Simulation summary

[transition-state theory on optB88-vdW//r2SCAN+rVV10] aminated monoclinic HfO2(001), with 3.8 bridging NH2 and 3.8 bridging OH per nm², reaction O-H* + SiMe3(NMe2) → O-SiMe3* + HNMe2 (SiMe3(NMe2) = (dimethylamino)trimethylsilane), 1.06 nm² cell, gas at 10 Pa (remark: r2SCAN+rVV10 missed its lab check on sticking probabilities; an approximate top, which may be no true saddle; the slab has a lower form; with estimated vibrations): log10(k/s⁻¹) from the adsorbed state at 250 °C = -8.3